First-principles data

With SCAN, we obtain for a two-dimensional crystal of 2H-MoSSe (space group #186) (2 layers) an electron band mass of 0.47 m₀. Calculations on Ti2Si3C5 (space group Cm) with optB88-vdW (remark: doubtful) yield an electron band mass of 1.14 m₀. Calculations on Al2Te2BrI (space group P1) with r2SCAN+rVV10 yield an electron band mass of 0.39 m₀. With HSE06, we obtain for Mg12S10TeSe (space group C2) an electron band mass of 0.28 m₀. With HISS, we obtain for MgSn5Te6 (space group #12) an electron band mass of 0.21 m₀. Calculations on LiBa3SrBi3O12 (space group #166) with mBJ yield an electron band mass of 0.46 m₀. Calculations on MnAuO3 (space group #11) with r2SCAN (remark: not the ground state) yield an electron band mass of 1.31 m₀. Calculations on K2Cd2STe2 (space group #12) with PBEsol yield an electron band mass of 0.18 m₀. With PBEsol, we obtain for Cs2PtF4Br2 (space group #139) an electron band mass of 0.40 m₀. Calculations on TlSO2F (space group P21/m) with EV93 yield an electron band mass of 1.69 m₀. With r2SCAN+rVV10, we obtain for a two-dimensional crystal of CaMgP2Se6 (space group #146) (4 layers) an electron band mass of 0.46 m₀. With rVV10, we obtain for a two-dimensional crystal of NiV2F12 (space group #2) (2 layers) (remark: doubtful) an electron band mass of 7.12 m₀. With PBEsol, we obtain for Au3TaSe2S2 (space group #35) an electron band mass of 0.19 m₀. With PBEsol, we obtain for Sn2Zr3Se8 (space group #12) (remark: doubtful: the gap is so narrow that the bands may be inverted) an electron band mass of 0.28 m₀. With HLE17, we obtain for Mg6SSe5 (space group #157) an electron band mass of 0.27 m₀. Calculations on K6O2Se (space group P-31m) with vdW-DF2 yield an electron band mass of 0.32 m₀. With HSE06, we obtain for a two-dimensional crystal of PbGe2Br6 (space group #12) (2 layers) an electron band mass of 0.30 m₀. With HSE06, we obtain for YNbIr2Sb2 (space group #31) an electron band mass of 0.70 m₀. With PBEsol, we obtain for CsRb2Ag3AsP (space group R3m) an electron band mass of 0.30 m₀. With HSE06, we obtain for Li2B2Se3S (space group #5) an electron band mass of 0.39 m₀. With r2SCAN, we obtain for Al4InGaP4As2 (space group #8) an electron band mass of 0.34 m₀. With HISS, we obtain for ZrO2 (space group #60) an electron band mass of 1.31 m₀. With PBEsol, we obtain for Hg2Zn7CdS4Se6 (space group #8) an electron band mass of 0.07 m₀. Calculations on SrGeF (space group C2/m) with PBEsol yield an electron band mass of 0.08 m₀.